Simulation summary

orthorhombic GdB2C in Pbam, No. 55, temperature: 300, mass of: Gd, mass: 45.0
functional: Boltzmann equation in PET-OMat, on a structure that the potential relaxed and DFT didn't, with Gd's mass set to 45
remark: without scattering by electrons or spins; metallic, and in good metals electrons carry most of the heat; the lattice part leaves out scattering by electrons, so may be too high
BTE-calculated LTC along the b axis at room temperature using a machine-learned force field with one element assigned a different mass: 40.23 W/(m·K)
lattice thermal conductivity along the c axis at room temperature (BTE, machine-learning potential) with the atomic mass of one element changed: 32.23 W/(m·K)